- Ga-Zn-O in the amorphous phase (Ga:Zn at. ratio 1:2), Zn atom (neighbours O at 1.93, 1.98 and 2.02 Å; H at 1.69 Å; nearest metal Zn at 2.86 Å; 1.69 Å from the defect) at an O vacancy holding one H (charge 0; as H on metal; the missing O was bonded to 1 Ga and 2 Zn; nearest metals Zn at 1.2 Å, Ga at 1.7 Å, Zn at 2.5 Å, Zn at 3.3 Å and Ga at 3.4 Å): r²SCAN (remark: not checked against measurements; a learned potential made the glass; it may ionize in a larger cell; the isotropic part lacks core polarization; this form is never the stable one in HSE06) isotropic HFCC of ⁶⁷Zn 77.9 MHz, ⁶⁷Zn HFC tensor principal value of least magnitude 70.3 MHz, principal value of A(⁶⁷Zn) with the second-largest magnitude 72.6 MHz, principal value of A(⁶⁷Zn) with the largest magnitude 90.7 MHz